Calculated properties

According to r²SCAN, KBeAs (P6₃/mmc) has a volume of 22.6 A^3/atom.
According to r2SCAN+rVV10 with HSE06 band edges, P63/mmc V2AlC(0001) on P63mc GaN(11-20) (remark: this method failed a lab check: a barrier's change between two metals on one substrate) has a Schottky barrier height for electrons of 0.262 eV and a Schottky barrier height for holes of 2.94 eV.
At the GGA-PBEsol level, Y₃NiRh₂Al₃ (20-21) (P-62m) (no spin) shows a surface energy per unit area of 1.53 J/m^2.
According to r2SCAN+rVV10, the RuAl (100)/NaBr (100) interface (remark: this method failed a lab check: work of separation) has a work per unit area to separate the interface into two free surfaces of 0.789 J/m^2.
At the r2SCAN+rVV10 level, bilayer HfNBr (space group 59) shows an energy per unit area required to separate the layers of 0.228 J/m^2, a tangential stiffness of 16.3 GPa/nm and a vertical gap between the layers' outermost atomic centres of 2.79 angstrom.
According to r²SCAN, Mg₂Y₂O₅ on a GaN substrate (remark: a learned potential made the glass) has a dielectric layer mass density of 4.18 g/cm³ and an ion-clamped dielectric constant of the insulator of 3.44.
According to r²SCAN, Pd2Si on BP(001) has a specific interfacial energy of 1.06 J/m^2.
At the r2SCAN+rVV10 with HSE06 band edges level, a film of GaBO₃ (10-11) on AuBr (001) shows a VBO (GaBO₃ relative to AuBr) of -2.79 eV and a CBO (GaBO₃ relative to AuBr) of 1.02 eV.
At the r2SCAN+rVV10 level, Pnma TiSi(001) on F-43m ZnTe(110) (remark: this method failed a lab check: work of separation) shows a work per unit area to separate the interface into two free surfaces of 0.942 J/m^2.
At the r2SCAN+rVV10 with HSE06 band edges level, YPt₂ (111) on BeS (110), coincidence cell 2 (remark: this method failed a lab check: a barrier's change between two metals on one substrate) shows a Schottky barrier height for electrons of 1.39 eV and a Schottky barrier height for holes of 2.69 eV.
At the r2SCAN+rVV10 level, Pm-3m BaZrO3(100) on P42/mmc PtS(001), fit 2 shows a work per unit area to separate the interface into two free surfaces of 0.421 J/m^2, a shortest nearest-neighbour distance across the interface of 2.71 angstrom and an interface dipole of -0.150 eV.
According to r²SCAN, ThMg₂Si₂ (P4/mmm) has a mass per unit volume of 5.41 g/cm³, a ΔE vs. competing phases of -19 meV/atom, an atomisation energy per atom of 4.19 eV/atom and a density of states at the Fermi energy of 0.36 per eV per atom.
According to r2SCAN+rVV10, the In₂O₃ (110) (bixbyite type)/Ir (001) interface (remark: this method failed a lab check: a work of adhesion's change between two substrates) has a reversible work per unit area to separate the interface into two free surfaces of 2.25 J/m^2, a work of adhesion Wad (at most 2γ_metal) of 2.25 J/m^2 and a wetting angle of 112 deg.
At the r2SCAN+rVV10 level, Fm-3m Pd(111) on P63/mmc Na3Sb(0001) shows a shortest nearest-neighbour distance across the interface of 2.67 angstrom and an interface dipole of 3.16 eV.
At the HSE06 + SOC level, the interface of InAsSb (Sb fraction 0.125) with AlGaSb (Al fraction 0.625) on a (001) GaSb substrate shows a CBO (Al₀.₆₂₅Ga₀.₃₇₅Sb relative to InAs₀.₈₇₅Sb₀.₁₂₅) of 1.37 eV, a VBO (InAs₀.₈₇₅Sb₀.₁₂₅ relative to Al₀.₆₂₅Ga₀.₃₇₅Sb) of -0.207 eV, a computed bandgap of InAs₀.₈₇₅Sb₀.₁₂₅ of 0.135 eV and a computed bandgap of Al₀.₆₂₅Ga₀.₃₇₅Sb of 1.30 eV.
At the r2SCAN+rVV10 level, Fm-3m SrF2(111) on P-3m1 CaMg2Sb2(0001), fit 2 shows a work per unit area to separate the interface into two free surfaces of 0.588 J/m^2, a shortest nearest-neighbour distance across the interface of 1.93 angstrom and an interface dipole of -1.15 eV.
According to r2SCAN+rVV10 with HSE06 band edges, Au (111) on Sr₃GaN₃ (0001) (remark: this method failed a lab check: a barrier's change between two metals on one substrate) has a Schottky barrier height for electrons of 0.0222 eV and a Schottky barrier height for holes of 1.40 eV.
According to r²SCAN, PtTa in contact with ZrO₂ (remark: a learned potential made the glass) has a separated-electrode WF of 4.30 eV and an unrelaxed work of adhesion of 3.19 J/m^2.
According to r2SCAN+rVV10 with HSE06 band edges, a film of Bi₂Al₄O₉ (010) on orthorhombic BaTiO₃ (010) has a VBO (Bi₂Al₄O₉ relative to BaTiO₃) of -0.305 eV and a CBO (Bi₂Al₄O₉ relative to BaTiO₃) of 0.0396 eV.
According to r2SCAN+U, LaCuO₃ (Pbcm) has a shear modulus of elasticity of 54 GPa and a Young's modulus of 143 GPa.
According to r2SCAN+rVV10 with HSE06 band edges, hexagonal La (0001) on InGaO₃ (0001) (remark: this method failed a lab check: a barrier's change between two metals on one substrate) has a Schottky barrier height for electrons of -0.490 eV and a Schottky barrier height for holes of 3.79 eV.
At the r²SCAN level, Nb₂GaN (P6₃/mmc) shows a net magnetic moment μ of 0.00 Bohr magnetons per atom.
According to r2SCAN+rVV10 with HSE06 band edges, a film of LiBr (100) on AlP (100) has a VBO (LiBr relative to AlP) of -2.71 eV and a CBO (LiBr relative to AlP) of 1.16 eV.
At the r2SCAN+rVV10 level, Ta(110) on K-ended KMgF3(001) (cubic perovskite structure) shows an equilibrium interface separation deq of 2.53 angstrom.
At the r2SCAN+rVV10 with HSE06 band edges level, Fm-3m SrF2(111) on F-43m ZnSe(111)A, fit 2 shows a VBO (SrF₂ relative to ZnSe) of -5.03 eV and a CBO (SrF₂ relative to ZnSe) of 1.70 eV.
At the r²SCAN level, In2TeO6 (P42/mnm) shows a mass per unit volume of 6.77 g/cm³, a ΔE vs. competing phases of 24 meV/atom and an atomisation energy per atom of 4.24 eV/atom.
At the r²SCAN level, Nb₅S₄ (I4/m) shows a first-step mass gain due to Al uptake of 4.6 %.
According to r2SCAN+rVV10, P-3m1 MgI2(0001) on P63/mmc K3P(0001) has a work per unit area to separate the interface into two free surfaces of 0.173 J/m^2, a shortest nearest-neighbour distance across the interface of 3.52 angstrom and an interface dipole of 0.611 eV.
According to HSE, Sr₂Cd₂SbAsF₂ (R3m) has a computed band gap Eg of 0.80 eV.
At the r²SCAN level, V₂WCo (P4/mmm) shows a volume of 13.3 A^3/atom.
At the r2SCAN+rVV10 with HSE06 band edges level, R-3m Sr3V2O8(0001) on R-3c Al2O3(0001) shows a VBO (Sr₃V₂O₈ relative to Al₂O₃) of 0.503 eV and a CBO (Sr₃V₂O₈ relative to Al₂O₃) of -2.46 eV.
At the r²SCAN level, LaMg₂Si₂ (P4/mmm) shows a −ΔE for reaction with Mg(s) of 0.00 eV per Mg atom and a first-step mass gain due to Mg uptake of 0.0 %.